First-principles data

r2SCAN on r2SCAN+rVV10 geometries gives a surface Cu atom (bonded to 9 Cu, and to C of the adsorbate; 0.2 Å above the adsorbate-free surface's top heavy atom; one of 2 alike) beside the adsorbed product of the step W(CO)6 → W(CO)5* + CO* on adsorbate-free Cu (111) facet (1.14 nm⁻² coverage) (remark: the product may have lower forms) a Cu Bader charge (ground state) of 0.06 e and a Bader charge of Cu with the core hole (hole charge included) of 0.55 e.